First-principles data

crystal  space group  case  functional  remark  result  expt.
Zn2CdSnO4  No. 44  -  HSE06  doubtful: it includes the strain energy of another functional's geometry  formation energy per atom -1.06 eV atom⁻¹  -
PtFe6Ni7  P4/mmm  at 1.5 GPa  PBEsol  -  magnetic moment per atom 1.43 μB per atom  -
CoPt2Ni5  No. 139  -  PET-OMat-S (machine-learned potential)  -  B0 208 GPa  -
InGa7Se7S  No. 156  +3% biaxial strain in the (0001) plane  rev-vdW-DF2  doubtful: the gap is so narrow that the bands may be crossed or inverted  calculated electronic band gap 0.12 eV  -
Fe9Al2Pt  No. 164  -  PBEsol  -  V/N 11.8 Å3/atom  -
Hf5C4N  No. 71  -  PBEsol  -  V/N 12.1 Å3/atom  -
Fe3PtNi4  No. 47  -1% uniaxial strain along [100]  PBEsol  -  V/N 11.4 Å3/atom  -
TiPt2Se3Te3  No. 156  -  rev-vdW-DF2  -  formation energy per atom -0.53 eV atom⁻¹  -
β-NaC2N3  -  -  r²SCAN  doubtful  direction-averaged hole mass mh (harmonic mean) 3.673 mₑ  -
Ta5WMo4  No. 123  -  r²SCAN  -  DOS within ~0.2 eV of EF 0.721 states/eV per atom  -
K2TaNbO6  No. 8  -  r²SCAN  -  lowest zone-centre optic mode frequency (negative when imaginary) 82.93 cm⁻¹; ⟨ε∞⟩ 4.893; n∞ (orientational average) 2.212  KTa0.5Nb0.5O3 (alloy): refractive index 2.275 (film, at 488 nm)
trigonal BaSi2  -  -3% uniaxial strain along [1-100], other dimensions held  PBEsol  -  DOS within ~0.2 eV of EF 0.353 states/eV per atom; Fermi-surface average of vF 6.018 10⁵ m/s; energy relative to the unstrained structure 9.306 meV/atom; uniaxial stress (tension positive) -4.090 GPa  -
AsFI2  No. 8  -  HSE06+D3(BJ)  -  V/N 31.0 Å3/atom  -
MgHg3S4  No. 160  -  PET-MAD-S 1.6 (machine-learned potential)  -  B0 55 GPa  -
Mn2Ru3Zn  P-3m1  -  PBEsol  -  V/N 12.8 Å3/atom  -
CB4Cl6O  R3m  -  optB88-vdW  -  average electron effective mass 2.77 mₑ  -